Calculated properties

Calculations on EuH4B2O2 (P1) with DFT-r2SCAN yield a formation energy of -1.30 eV per atom.